First-principles data

HSE06 on r2SCAN geometries gives an O atom (neighbours Ga at 1.83 Å (which has 4 O), In at 2.18 Å (5 O), In at 2.19 Å (5 O); 2.42 Å from the defect) at interstitial H (charge 0; as H on metal; nearest metals In at 2.3 Å, Ga at 3.1 Å, In at 3.1 Å, Zn at 3.2 Å and In at 3.2 Å) in InGaZnO4 (amorphous, low density, 5.24 g/cm³) (remark: a learned potential made the glass; this form is never the stable one in HSE06) a ¹⁷O a_iso of -24.6 MHz, a smallest-magnitude principal value of the ¹⁷O hyperfine tensor of -8.8 MHz, an intermediate-magnitude principal value of the ¹⁷O hyperfine tensor of -9.1 MHz and a ¹⁷O hyperfine coupling A_zz (largest-magnitude principal value) of -56.0 MHz.